Relaxed structures from a DFT study of Zn at the coincidence interface of Mo(110) with N-terminated TiN(111)

They can include metastable forms and reference structures, such as a clean host or a free molecule. Learned potentials proposed many of the starting structures, and made any amorphous part.

A periodic cell (Mo82N52Ti39Zn), relaxed in r2SCAN with the first 40 atoms held:
174
Lattice="7.2762 2.5725 0 -1.819 12.8626 0 -0.2757 -3.5504 21.373" pbc="T T T"
Ti 0.015 -1.74 17.378
Ti 2.944 -1.738 17.407
Ti 1.447 0.794 17.412
Ti 4.363 0.821 17.388
Ti 2.827 3.326 17.446
Ti 5.783 3.336 17.439
Ti 4.052 11.103 17.44
Ti -0.108 3.313 17.484
Ti 4.223 5.902 17.507
Ti -0.28 8.522 17.497
Ti 1.272 5.947 17.57
Ti 2.655 8.497 17.606
Ti 5.615 8.504 17.551
N -0.018 -0.075 18.58
N 2.939 -0.001 18.638
N 1.364 2.379 18.619
N 4.292 2.438 18.578
N 1.493 -2.5 18.743
N 5.896 0.07 18.739
N 2.763 4.922 18.721
N 5.657 4.893 18.734
N -0.099 4.889 18.769
N 4.308 7.502 18.804
N 2.532 10.395 18.79
N 5.403 10.395 18.83
N 1.118 7.726 18.938
Mo 1.327 3.854 20.045
Mo 0.167 -1.526 20.117
Mo 2.932 -1.48 20.129
Mo 4.039 3.883 20.07
Mo 5.771 6.43 20.092
Mo 2.882 6.502 20.074
Mo -0.609 1.146 20.228
Mo 2.06 1.147 20.243
Mo 4.737 1.131 20.185
Mo -0.511 8.806 20.2
Mo 3.935 11.397 20.162
Mo 0.17 6.25 20.304
Mo 4.79 8.903 20.287
Mo 2.164 9.014 20.381
Mo 1.464 3.444 1.006
Mo 6.9 3.448 1.046
Mo 4.179 3.453 1.04
Mo 5.998 6.04 0.968
Mo 0.53 6.064 1.012
Mo 3.25 6.06 0.972
Mo 2.369 8.624 1.02
Mo 5.078 8.641 1.018
Mo 2.338 0.895 1.08
Mo -0.377 8.597 1.102
Mo -1.287 11.19 1.12
Mo 1.445 11.171 1.125
Mo 4.176 11.163 1.114
Mo 3.265 13.778 1.147
Mo 0.5 2.202 3.29
Mo 3.229 2.192 3.295
Mo 5.968 2.19 3.301
Mo -0.362 4.755 3.257
Mo 2.352 4.764 3.252
Mo 5.067 4.763 3.267
Mo 1.465 7.319 3.284
Mo 4.196 7.326 3.257
Mo 0.541 9.876 3.331
Mo 3.269 9.888 3.303
Mo 6.004 9.887 3.294
Mo -0.399 12.471 3.306
Mo 2.333 12.468 3.323
Mo 5.076 12.46 3.336
Mo 2.333 0.893 5.507
Mo 1.441 3.484 5.493
Mo 4.168 3.482 5.477
Mo 6.889 3.477 5.5
Mo 0.546 6.036 5.503
Mo 3.267 6.04 5.502
Mo 5.972 6.07 5.545
Mo -0.389 8.599 5.527
Mo 2.375 8.589 5.534
Mo 5.094 8.619 5.489
Mo -1.311 11.17 5.509
Mo 1.414 11.17 5.512
Mo 4.152 11.173 5.515
Mo 3.241 13.742 5.509
Mo 1.359 -0.435 7.723
Mo 5.932 2.141 7.701
Mo 0.58 2.22 7.736
Mo 3.244 2.181 7.699
Mo -0.268 4.803 7.731
Mo 2.462 4.837 7.72
Mo 1.463 7.354 7.744
Mo 2.268 12.428 7.747
Mo 5.172 4.779 7.76
Mo -1.295 7.273 7.753
Zn 4.236 7.385 7.779
Mo 0.475 9.854 7.766
Mo 3.202 9.905 7.75
Mo 5.012 12.418 7.761
Mo 4.566 0.779 10.043
Mo 4.186 5.878 10.04
Mo -0.218 8.45 10.033
Mo 2.706 8.438 10.018
Mo 4.194 11.009 10.026
Mo -1.591 11.055 10.007
Mo 1.285 11.06 10.032
Mo 1.599 0.755 10.056
Mo -0.16 3.325 10.072
Mo 2.822 3.291 10.055
Mo 5.861 3.298 10.064
Mo 1.264 5.88 10.062
Mo 5.594 8.455 10.064
N 3.048 -0.062 11.291
N 0.078 -0.05 11.281
N 1.363 2.531 11.318
N 4.353 2.547 11.289
N -0.2 5.063 11.349
N 2.755 5.074 11.334
N 5.673 5.091 11.327
N 1.247 7.615 11.333
N -0.2 10.184 11.311
N 2.704 10.163 11.316
N 5.609 10.169 11.342
N 4.172 12.77 11.284
N 4.146 7.619 11.366
Ti 1.522 -0.922 12.515
Ti 2.901 1.674 12.522
Ti 5.851 1.651 12.503
Ti 2.646 11.915 12.527
Ti -0.056 1.674 12.56
Ti 1.32 4.23 12.591
Ti 4.262 4.245 12.574
Ti -0.2 6.768 12.606
Ti 2.728 6.782 12.61
Ti 5.651 6.788 12.601
Ti -1.702 9.34 12.571
Ti 1.229 9.335 12.584
Ti 4.15 9.331 12.606
N 0.067 -1.796 13.728
N 1.459 0.782 13.717
N 4.402 0.782 13.713
N 5.781 3.353 13.728
N 1.182 11.059 13.748
N -0.117 3.363 13.781
N 2.829 3.356 13.754
N 1.277 5.93 13.811
N 4.214 5.933 13.805
N -0.23 8.48 13.795
N 2.691 8.485 13.812
N 5.621 8.493 13.816
N 4.113 11.055 13.772
Ti 0.007 -0.084 14.972
Ti 2.951 -0.089 14.976
Ti 5.879 -0.092 14.997
Ti 1.384 2.478 14.981
Ti 4.338 2.496 14.978
Ti 2.768 5.048 15.031
Ti 5.716 5.051 15.004
Ti -0.28 10.197 15.019
Ti -0.168 5.048 15.066
Ti 1.241 7.627 15.098
Ti 4.169 7.629 15.091
Ti 2.657 10.196 15.051
Ti 5.592 10.202 15.068
N 1.485 -0.925 16.183
N 4.419 -0.924 16.212
N -0.064 1.629 16.207
N 2.883 1.638 16.18
N 5.822 1.645 16.174
N 4.271 4.202 16.237
N -1.739 9.358 16.248
N 1.321 4.204 16.282
N -0.209 6.769 16.338
N 2.723 6.771 16.341
N 5.662 6.769 16.307
N 1.205 9.348 16.3
N 4.126 9.341 16.335

A periodic cell (Mo82N52Ti39Zn), relaxed in r2SCAN with the first 40 atoms held:
174
Lattice="7.2762 2.5725 0 -1.819 12.8626 0 -0.2757 -3.5504 21.373" pbc="T T T"
Ti 0.015 -1.74 17.378
Ti 2.944 -1.738 17.407
Ti 1.447 0.794 17.412
Ti 4.363 0.821 17.388
Ti 2.827 3.326 17.446
Ti 5.783 3.336 17.439
Ti 4.052 11.103 17.44
Ti -0.108 3.313 17.484
Ti 4.223 5.902 17.507
Ti -0.28 8.522 17.497
Ti 1.272 5.947 17.57
Ti 2.655 8.497 17.606
Ti 5.615 8.504 17.551
N -0.018 -0.075 18.58
N 2.939 -0.001 18.638
N 1.364 2.379 18.619
N 4.292 2.438 18.578
N 1.493 -2.5 18.743
N 5.896 0.07 18.739
N 2.763 4.922 18.721
N 5.657 4.893 18.734
N -0.099 4.889 18.769
N 4.308 7.502 18.804
N 2.532 10.395 18.79
N 5.403 10.395 18.83
N 1.118 7.726 18.938
Mo 1.327 3.854 20.045
Mo 0.167 -1.526 20.117
Mo 2.932 -1.48 20.129
Mo 4.039 3.883 20.07
Mo 5.771 6.43 20.092
Mo 2.882 6.502 20.074
Mo -0.609 1.146 20.228
Mo 2.06 1.147 20.243
Mo 4.737 1.131 20.185
Mo -0.511 8.806 20.2
Mo 3.935 11.397 20.162
Mo 0.17 6.25 20.304
Mo 4.79 8.903 20.287
Mo 2.164 9.014 20.381
Mo 1.472 3.442 1.007
Mo 4.186 3.445 1.033
Mo 6.91 3.441 1.047
Mo 6.004 6.036 0.966
Mo 0.536 6.059 1.004
Mo 3.258 6.057 0.968
Mo 2.375 8.621 1.018
Mo 5.085 8.639 1.015
Mo 2.345 0.889 1.077
Mo -0.373 8.594 1.101
Mo -1.281 11.186 1.119
Mo 1.453 11.166 1.127
Mo 4.184 11.16 1.107
Mo 3.274 13.771 1.148
Mo 2.364 4.753 3.25
Mo 0.518 2.184 3.275
Mo 3.242 2.182 3.292
Mo 5.981 2.183 3.3
Mo -0.354 4.752 3.254
Mo 5.076 4.753 3.265
Mo 1.48 7.315 3.278
Mo 4.203 7.318 3.255
Mo 0.549 9.88 3.323
Mo 3.285 9.882 3.31
Mo 6.02 9.882 3.296
Mo -0.382 12.461 3.31
Mo 2.35 12.465 3.318
Mo 5.086 12.457 3.334
Mo 2.352 0.885 5.508
Mo 1.456 3.472 5.486
Mo 4.182 3.473 5.48
Mo 6.906 3.462 5.497
Mo 0.565 6.027 5.492
Mo 3.286 6.041 5.503
Mo 6.013 6.038 5.5
Mo -0.37 8.595 5.515
Mo 2.376 8.591 5.508
Mo 5.107 8.604 5.503
Mo -1.296 11.162 5.515
Mo 1.436 11.156 5.527
Mo 4.172 11.168 5.523
Mo 3.256 13.732 5.512
Mo 1.377 -0.44 7.736
Mo 5.947 2.147 7.708
Mo 0.573 2.198 7.733
Mo 3.257 2.172 7.704
Mo -0.291 4.784 7.72
Mo 2.441 4.795 7.719
Mo 5.152 4.783 7.734
Mo -1.252 7.284 7.72
Mo 1.504 7.333 7.747
Mo 4.243 7.341 7.729
Mo 0.535 9.874 7.743
Mo 2.298 12.423 7.744
Mo 3.281 9.862 7.773
Mo 5.03 12.419 7.777
Zn -0.202 8.442 9.804
Mo 4.553 0.76 10.044
Mo 4.186 11.04 10.044
Mo 1.326 11.069 10.018
Mo 1.576 0.757 10.066
Mo -0.171 3.31 10.061
Mo 2.815 3.312 10.062
Mo 5.846 3.302 10.065
Mo 1.229 5.864 10.069
Mo 4.168 5.891 10.064
Mo 2.669 8.447 10.058
Mo 5.54 8.434 10.056
Mo -1.595 11.065 10.058
N 3.037 -0.055 11.297
N 0.06 -0.033 11.294
N 1.352 2.539 11.317
N 4.347 2.54 11.293
N -0.224 5.055 11.345
N 2.732 5.069 11.345
N 5.67 5.093 11.339
N 2.694 10.18 11.335
N 4.151 12.781 11.301
N 1.237 7.602 11.393
N 4.143 7.608 11.365
N -0.197 10.232 11.37
N 5.589 10.171 11.389
Ti 1.513 -0.911 12.507
Ti 2.892 1.681 12.538
Ti 5.846 1.661 12.523
Ti -1.706 9.33 12.544
Ti 2.636 11.928 12.547
Ti -0.066 1.685 12.563
Ti 1.308 4.232 12.594
Ti 4.254 4.248 12.576
Ti -0.214 6.804 12.555
Ti 2.716 6.788 12.593
Ti 5.652 6.792 12.62
Ti 1.181 9.345 12.551
Ti 4.133 9.341 12.594
N 0.065 -1.792 13.729
N 1.453 0.801 13.735
N 4.397 0.786 13.722
N 5.775 3.357 13.736
N -0.123 3.368 13.791
N 2.821 3.366 13.76
N 1.269 5.934 13.807
N 4.215 5.93 13.816
N -0.242 8.483 13.802
N 2.673 8.477 13.82
N 5.607 8.501 13.813
N 1.176 11.067 13.756
N 4.105 11.052 13.774
Ti 0.006 -0.073 14.979
Ti 2.948 -0.084 14.985
Ti 5.877 -0.092 14.997
Ti 1.378 2.49 14.989
Ti 4.333 2.494 14.98
Ti 2.768 5.048 15.036
Ti 5.716 5.049 15.012
Ti -0.284 10.206 15.025
Ti 2.651 10.189 15.05
Ti -0.177 5.054 15.066
Ti 1.24 7.623 15.105
Ti 4.161 7.622 15.098
Ti 5.585 10.197 15.075
N 1.483 -0.923 16.184
N 4.417 -0.926 16.213
N -0.063 1.632 16.214
N 2.879 1.643 16.183
N 5.821 1.646 16.176
N 4.27 4.202 16.242
N -1.741 9.357 16.247
N 1.317 4.21 16.286
N -0.213 6.77 16.34
N 2.719 6.77 16.343
N 5.661 6.77 16.308
N 1.2 9.348 16.301
N 4.121 9.339 16.335

A slab (Mo83N52Ti39Zn), relaxed in r2SCAN with the first 40 atoms held:
175
Lattice="7.2762 2.5725 0 -1.819 12.8626 0 0 0 32.88" pbc="T T F"
Ti 1.447 0.794 12.41
Ti 2.827 3.326 12.444
Ti 5.783 3.336 12.438
Ti 1.125 11.125 12.406
Ti 4.052 11.103 12.439
Ti 2.544 13.684 12.387
Ti 5.472 13.695 12.376
Ti -0.108 3.313 12.483
Ti 4.223 5.902 12.506
Ti -0.28 8.522 12.495
Ti 5.615 8.504 12.55
Ti 1.272 5.947 12.568
Ti 2.655 8.497 12.605
N 1.364 2.379 13.618
N 4.292 2.438 13.577
N 1.12 12.862 13.637
N 5.439 15.36 13.578
N 2.763 4.922 13.72
N 5.657 4.893 13.733
N -0.326 10.363 13.742
N 4.077 12.933 13.737
N -0.099 4.889 13.768
N 4.308 7.502 13.803
N 2.532 10.395 13.789
N 5.403 10.395 13.829
N 1.118 7.726 13.937
Mo 1.327 3.854 15.044
Mo 4.039 3.883 15.068
Mo 5.771 6.43 15.09
Mo 2.882 6.502 15.072
Mo 1.113 11.383 15.127
Mo 5.624 13.909 15.115
Mo 2.06 1.147 15.241
Mo 6.667 3.719 15.226
Mo -0.511 8.806 15.199
Mo 3.935 11.397 15.161
Mo 2.918 13.994 15.183
Mo 0.17 6.25 15.302
Mo 4.79 8.903 15.285
Mo 2.164 9.014 15.379
Zn 5.619 8.503 5.461
N 1.361 2.528 6.513
N 4.307 2.509 6.505
N -0.212 5.11 6.532
N 2.759 5.099 6.549
N 4.204 7.661 6.545
N -0.302 10.182 6.528
N 5.585 10.151 6.536
N 1.094 12.777 6.503
N 4.042 12.762 6.51
N 5.429 15.361 6.499
N 5.7 5.108 6.563
N 1.233 7.625 6.611
N 2.654 10.183 6.58
Ti -0.093 1.615 7.311
Ti 2.835 1.623 7.289
Ti 1.306 4.203 7.328
Ti 4.231 4.187 7.331
Ti -0.385 11.913 7.297
Ti 2.552 11.93 7.324
Ti 5.496 11.922 7.322
Ti 3.956 14.484 7.291
Ti 2.719 6.774 7.391
Ti 1.155 9.361 7.386
Ti 5.651 6.714 7.484
Ti -0.17 6.811 7.526
Ti 4.051 9.383 7.498
N 1.426 0.798 8.786
N 2.815 3.383 8.819
N 5.763 3.37 8.806
N 1.157 11.052 8.832
N 2.553 13.64 8.785
N 5.496 13.625 8.797
N -0.121 3.384 8.853
N 1.287 5.94 8.885
N 4.218 5.949 8.879
N -0.242 8.482 8.877
N 2.707 8.494 8.905
N 5.632 8.5 8.94
N 4.103 11.046 8.854
Ti 1.367 2.474 9.961
Ti 4.317 2.48 9.959
Ti 5.706 5.039 10.01
Ti 2.764 5.066 10.025
Ti -0.306 10.202 9.999
Ti 1.101 12.774 9.964
Ti 4.032 12.771 9.976
Ti 5.437 15.339 9.956
Ti -0.162 5.074 10.093
Ti 1.263 7.644 10.129
Ti 4.185 7.65 10.12
Ti 2.635 10.205 10.053
Ti 5.594 10.202 10.091
N -0.064 1.63 11.197
N 2.872 1.64 11.171
N 4.269 4.2 11.228
N -0.347 11.935 11.175
N 2.587 11.94 11.209
N 5.526 11.939 11.248
N 3.991 14.504 11.167
N 1.331 4.202 11.274
N -0.207 6.782 11.344
N 2.733 6.772 11.344
N 5.674 6.768 11.308
N 1.192 9.363 11.303
N 4.118 9.356 11.341
Mo 2.982 2.507 17.337
Mo 5.729 2.489 17.34
Mo 0.259 2.512 17.374
Mo 2.1 5.075 17.388
Mo 4.808 5.092 17.383
Mo -0.623 12.756 17.374
Mo 2.095 12.763 17.407
Mo 4.816 12.763 17.417
Mo -0.645 5.049 17.468
Mo 1.177 7.624 17.494
Mo 3.909 7.62 17.484
Mo 0.256 10.208 17.453
Mo 3.001 10.229 17.519
Mo 5.72 10.216 17.492
Mo 2.085 1.209 19.626
Mo 1.202 3.773 19.637
Mo 3.924 3.777 19.625
Mo 6.643 3.779 19.618
Mo 2.979 14.072 19.646
Mo 0.276 6.339 19.682
Mo 3.01 6.343 19.663
Mo 5.741 6.338 19.655
Mo -0.658 8.918 19.677
Mo 2.08 8.922 19.694
Mo 4.819 8.913 19.697
Mo -1.578 11.503 19.652
Mo 1.147 11.501 19.662
Mo 3.884 11.504 19.678
Mo 0.263 2.487 21.861
Mo 2.985 2.491 21.876
Mo 5.711 2.485 21.882
Mo 2.095 5.049 21.887
Mo -0.635 5.058 21.89
Mo 4.816 5.058 21.865
Mo 1.183 7.632 21.895
Mo 3.912 7.631 21.897
Mo 0.269 10.221 21.883
Mo 2.997 10.211 21.888
Mo 5.725 10.219 21.902
Mo -0.65 12.79 21.864
Mo 2.087 12.807 21.881
Mo 4.817 12.794 21.886
Mo 2.107 1.191 24.102
Mo 1.195 3.781 24.11
Mo 3.941 3.766 24.126
Mo 6.643 3.794 24.05
Mo 0.271 6.349 24.138
Mo 3.006 6.349 24.139
Mo 5.747 6.349 24.149
Mo -0.659 8.92 24.115
Mo 4.811 8.919 24.143
Mo -1.575 11.528 24.121
Mo 1.162 11.489 24.061
Mo 3.868 11.514 24.133
Mo 2.995 14.073 24.146
Mo 2.068 8.924 24.155
Mo 0.359 2.437 26.229
Mo 3.069 2.575 26.187
Mo 2.115 5.068 26.234
Mo 4.88 5.056 26.211
Mo 2.932 10.221 26.214
Mo 5.697 10.205 26.236
Mo 0.171 10.258 26.236
Mo 4.744 12.686 26.201
Mo -0.63 5.054 26.259
Mo 1.173 7.646 26.258
Mo 3.911 7.636 26.257
Mo 0.597 12.758 26.401
Mo 5.362 15.381 26.405

A slab (Mo82N52Ti39Zn), relaxed in r2SCAN with the first 40 atoms held:
174
Lattice="7.2762 2.5725 0 -1.819 12.8626 0 0 0 32.88" pbc="T T F"
Ti 1.447 0.794 12.41
Ti 2.827 3.326 12.444
Ti 5.783 3.336 12.438
Ti 1.125 11.125 12.406
Ti 4.052 11.103 12.439
Ti 2.544 13.684 12.387
Ti 5.472 13.695 12.376
Ti -0.108 3.313 12.483
Ti 4.223 5.902 12.506
Ti -0.28 8.522 12.495
Ti 5.615 8.504 12.55
Ti 1.272 5.947 12.568
Ti 2.655 8.497 12.605
N 1.364 2.379 13.618
N 4.292 2.438 13.577
N 1.12 12.862 13.637
N 5.439 15.36 13.578
N 2.763 4.922 13.72
N 5.657 4.893 13.733
N -0.326 10.363 13.742
N 4.077 12.933 13.737
N -0.099 4.889 13.768
N 4.308 7.502 13.803
N 2.532 10.395 13.789
N 5.403 10.395 13.829
N 1.118 7.726 13.937
Mo 1.327 3.854 15.044
Mo 4.039 3.883 15.068
Mo 5.771 6.43 15.09
Mo 2.882 6.502 15.072
Mo 1.113 11.383 15.127
Mo 5.624 13.909 15.115
Mo 2.06 1.147 15.241
Mo 6.667 3.719 15.226
Mo -0.511 8.806 15.199
Mo 3.935 11.397 15.161
Mo 2.918 13.994 15.183
Mo 0.17 6.25 15.302
Mo 4.79 8.903 15.285
Mo 2.164 9.014 15.379
N 1.363 2.516 6.519
N 4.303 2.508 6.507
N 5.699 5.094 6.538
N -0.302 10.194 6.533
N 1.09 12.778 6.503
N 4.032 12.771 6.515
N 5.425 15.36 6.5
N -0.176 5.085 6.577
N 2.76 5.092 6.558
N 1.231 7.635 6.587
N 4.165 7.645 6.587
N 2.636 10.193 6.555
N 5.572 10.198 6.574
Ti -0.104 1.63 7.283
Ti 2.834 1.625 7.273
Ti 1.299 4.21 7.331
Ti 4.235 4.208 7.304
Ti -0.384 11.911 7.28
Ti 2.557 11.912 7.297
Ti 5.499 11.915 7.321
Ti 3.953 14.485 7.274
Ti -0.235 6.782 7.384
Ti 2.702 6.784 7.379
Ti 5.639 6.787 7.36
Ti 1.163 9.346 7.35
Ti 4.104 9.349 7.372
N 1.432 0.797 8.807
N 2.82 3.378 8.849
N 5.766 3.375 8.823
N 1.159 11.055 8.845
N 2.554 13.647 8.806
N 5.497 13.635 8.82
N -0.118 3.372 8.877
N 1.287 5.933 8.917
N 4.218 5.938 8.902
N -0.246 8.485 8.899
N 2.691 8.492 8.92
N 5.625 8.498 8.921
N 4.093 11.053 8.873
Ti 1.372 2.464 9.946
Ti 5.439 15.339 9.95
Ti 4.321 2.475 9.951
Ti 5.705 5.048 9.968
Ti 2.761 5.055 10.002
Ti -0.303 10.202 9.984
Ti 2.642 10.196 10.017
Ti 5.59 10.205 10.049
Ti 1.106 12.769 9.954
Ti 4.034 12.773 9.965
Ti -0.167 5.067 10.06
Ti 1.248 7.635 10.095
Ti 4.177 7.643 10.088
N -0.066 1.634 11.196
N 2.874 1.64 11.173
N 4.272 4.204 11.227
N -0.345 11.934 11.176
N 2.589 11.936 11.207
N 5.526 11.936 11.243
N 3.993 14.505 11.169
N 1.329 4.204 11.272
N -0.211 6.778 11.333
N 2.729 6.773 11.337
N 5.67 6.769 11.3
N 1.194 9.359 11.294
N 4.12 9.353 11.329
Mo 2.981 2.504 17.339
Mo 5.728 2.485 17.341
Mo 0.259 2.508 17.375
Mo 2.099 5.072 17.388
Mo 4.808 5.087 17.383
Mo -0.625 12.754 17.376
Mo 2.092 12.76 17.408
Mo 4.811 12.761 17.419
Mo -0.647 5.046 17.469
Mo 1.176 7.622 17.494
Mo 3.909 7.614 17.482
Mo 0.248 10.208 17.45
Mo 2.994 10.228 17.517
Mo 5.717 10.214 17.494
Mo 2.082 1.204 19.625
Mo 1.2 3.765 19.638
Mo 3.923 3.767 19.625
Mo 6.641 3.77 19.621
Mo 2.975 14.066 19.648
Mo 0.273 6.332 19.681
Mo 3.008 6.334 19.658
Mo 5.738 6.332 19.655
Mo -0.666 8.914 19.673
Mo 2.067 8.915 19.688
Mo 4.807 8.912 19.695
Mo -1.582 11.494 19.662
Mo 1.144 11.495 19.669
Mo 3.879 11.499 19.684
Mo 0.258 2.476 21.86
Mo 2.984 2.477 21.881
Mo 5.706 2.467 21.898
Mo 2.09 5.037 21.878
Mo 4.81 5.044 21.865
Mo -0.644 5.051 21.877
Mo 1.174 7.629 21.893
Mo 3.904 7.624 21.888
Mo 0.259 10.215 21.896
Mo 2.991 10.208 21.886
Mo 5.722 10.21 21.898
Mo -0.657 12.782 21.87
Mo 2.075 12.803 21.888
Mo 4.812 12.786 21.886
Mo 2.108 1.194 24.105
Mo 1.175 3.779 24.093
Mo 3.929 3.753 24.131
Mo 6.63 3.791 24.053
Mo 0.272 6.338 24.123
Mo 2.999 6.338 24.122
Mo 5.734 6.345 24.14
Mo -0.686 8.915 24.135
Mo 2.074 8.912 24.149
Mo 4.812 8.906 24.135
Mo 1.149 11.488 24.066
Mo 3.848 11.486 24.09
Mo -1.585 11.548 24.164
Mo 3.007 14.031 24.185
Mo 0.306 2.416 26.215
Mo 2.984 2.59 26.183
Mo 2.1 5.05 26.232
Mo 4.865 5.06 26.202
Mo 1.176 7.615 26.248
Mo 3.878 7.641 26.249
Mo 5.739 10.123 26.22
Mo 0.207 10.229 26.204
Mo 2.946 10.196 26.184
Mo -0.631 5.042 26.262
Zn 4.677 12.654 26.321
Mo 0.448 12.744 26.42
Mo 5.315 15.332 26.418

A slab (Mo82N52Ti39Zn), relaxed in r2SCAN with the first 40 atoms held:
174
Lattice="7.2762 2.5725 0 -1.819 12.8626 0 0 0 32.88" pbc="T T F"
Ti 1.447 0.794 12.41
Ti 2.827 3.326 12.444
Ti 5.783 3.336 12.438
Ti 1.125 11.125 12.406
Ti 4.052 11.103 12.439
Ti 2.544 13.684 12.387
Ti 5.472 13.695 12.376
Ti -0.108 3.313 12.483
Ti 4.223 5.902 12.506
Ti -0.28 8.522 12.495
Ti 5.615 8.504 12.55
Ti 1.272 5.947 12.568
Ti 2.655 8.497 12.605
N 1.364 2.379 13.618
N 4.292 2.438 13.577
N 1.12 12.862 13.637
N 5.439 15.36 13.578
N 2.763 4.922 13.72
N 5.657 4.893 13.733
N -0.326 10.363 13.742
N 4.077 12.933 13.737
N -0.099 4.889 13.768
N 4.308 7.502 13.803
N 2.532 10.395 13.789
N 5.403 10.395 13.829
N 1.118 7.726 13.937
Mo 1.327 3.854 15.044
Mo 4.039 3.883 15.068
Mo 5.771 6.43 15.09
Mo 2.882 6.502 15.072
Mo 1.113 11.383 15.127
Mo 5.624 13.909 15.115
Mo 2.06 1.147 15.241
Mo 6.667 3.719 15.226
Mo -0.511 8.806 15.199
Mo 3.935 11.397 15.161
Mo 2.918 13.994 15.183
Mo 0.17 6.25 15.302
Mo 4.79 8.903 15.285
Mo 2.164 9.014 15.379
N 1.363 2.516 6.519
N 4.303 2.508 6.506
N 5.698 5.094 6.538
N -0.303 10.194 6.532
N 1.09 12.778 6.503
N 4.032 12.771 6.515
N 5.425 15.36 6.5
N -0.176 5.085 6.577
N 2.76 5.092 6.558
N 1.23 7.635 6.587
N 4.164 7.645 6.587
N 2.636 10.193 6.555
N 5.572 10.198 6.574
Ti -0.105 1.63 7.282
Ti 2.834 1.625 7.273
Ti 1.299 4.21 7.33
Ti 4.235 4.208 7.303
Ti 1.163 9.346 7.35
Ti -0.384 11.911 7.28
Ti 2.557 11.912 7.297
Ti 5.498 11.915 7.321
Ti 3.952 14.485 7.273
Ti -0.235 6.781 7.385
Ti 2.702 6.784 7.379
Ti 5.639 6.787 7.359
Ti 4.104 9.349 7.372
N 1.431 0.797 8.807
N 2.82 3.378 8.849
N 5.766 3.375 8.823
N 1.159 11.055 8.845
N 2.554 13.647 8.806
N 5.497 13.635 8.82
N -0.118 3.372 8.877
N 1.287 5.933 8.917
N 4.218 5.938 8.901
N -0.246 8.485 8.899
N 2.691 8.491 8.92
N 5.625 8.498 8.921
N 4.093 11.053 8.874
Ti 1.372 2.464 9.946
Ti 5.439 15.34 9.95
Ti 4.321 2.474 9.95
Ti 5.705 5.049 9.968
Ti 2.76 5.056 10.002
Ti -0.304 10.201 9.984
Ti 2.642 10.196 10.017
Ti 5.59 10.205 10.05
Ti 1.105 12.768 9.954
Ti 4.034 12.773 9.964
Ti -0.167 5.067 10.06
Ti 1.248 7.635 10.095
Ti 4.176 7.643 10.088
N -0.066 1.634 11.197
N 2.874 1.641 11.173
N 4.272 4.204 11.227
N -0.345 11.934 11.176
N 2.589 11.936 11.207
N 5.525 11.936 11.243
N 3.993 14.505 11.169
N 1.329 4.204 11.272
N -0.211 6.778 11.333
N 2.729 6.773 11.337
N 5.67 6.769 11.3
N 1.194 9.359 11.295
N 4.12 9.353 11.33
Mo 2.98 2.508 17.341
Mo 5.728 2.487 17.341
Mo 0.256 2.509 17.377
Mo 2.096 5.074 17.384
Mo 4.804 5.091 17.381
Mo -0.625 12.754 17.379
Mo 2.088 12.762 17.407
Mo 4.81 12.762 17.42
Mo -0.65 5.047 17.472
Mo 1.176 7.627 17.497
Mo 3.906 7.618 17.479
Mo 0.247 10.208 17.453
Mo 2.995 10.231 17.519
Mo 5.718 10.215 17.489
Mo 2.079 1.203 19.626
Mo 1.195 3.764 19.64
Mo 3.92 3.77 19.62
Mo 6.637 3.775 19.613
Mo 5.732 6.334 19.649
Mo 2.973 14.066 19.648
Mo 0.27 6.335 19.675
Mo 3.002 6.337 19.662
Mo -0.667 8.923 19.678
Mo 2.068 8.923 19.692
Mo 4.808 8.918 19.701
Mo -1.583 11.5 19.66
Mo 1.143 11.501 19.671
Mo 3.876 11.499 19.666
Mo 0.257 2.477 21.863
Mo 2.983 2.485 21.875
Mo 5.704 2.483 21.891
Mo 2.085 5.046 21.869
Mo 4.817 5.045 21.875
Mo -0.643 5.051 21.873
Mo 1.172 7.632 21.887
Mo 3.899 7.625 21.875
Mo 0.265 10.227 21.903
Mo 2.984 10.224 21.907
Mo 5.713 10.214 21.889
Mo -0.661 12.791 21.874
Mo 2.075 12.787 21.889
Mo 4.802 12.788 21.895
Mo 2.103 1.206 24.088
Mo 6.628 3.747 24.14
Mo 1.147 3.764 24.11
Mo 3.875 3.77 24.113
Mo 0.264 6.335 24.121
Mo 2.984 6.337 24.115
Mo 5.699 6.348 24.111
Mo -0.63 8.914 24.125
Mo 2.097 8.918 24.124
Mo 4.818 8.918 24.111
Mo -1.56 11.483 24.106
Mo 2.977 14.063 24.136
Mo 1.144 11.522 24.171
Mo 3.872 11.524 24.152
Mo 0.218 2.542 26.22
Mo 2.951 2.518 26.189
Mo 5.667 2.544 26.186
Mo 2.106 5.016 26.243
Mo 4.811 5.083 26.239
Mo 1.145 7.585 26.248
Mo 0.266 10.082 26.183
Mo 3.031 10.136 26.218
Mo 5.68 10.177 26.23
Mo 4.904 12.855 26.184
Mo -0.659 5.072 26.256
Mo 3.873 7.634 26.254
Zn -0.648 12.793 26.316
